{"formula": "CoFe2Mn", "sg": "Pmm2, no. 25", "xc": "r2SCAN", "calculated E_g [eV]": 0.00}
{"formula": "ordered Cs0.2Rb0.8Br", "sg": "Immm, no. 71", "case": "(100) surface, 9.8 Å thick", "xc": "HSE12s", "calculated E_g [eV]": 4.88}
{"formula": "LiSe2Zr", "sg": "P-3m1, no. 164", "case": "(10-10) surface, 9.6 Å thick", "xc": "HSE06", "calculated E_g [eV]": 0.00}
{"formula": "CrAs2", "sg": "Cmc21", "case": "(010) surface, 17.0 Å film", "xc": "PBEsol", "calculated E_g [eV]": 0.00}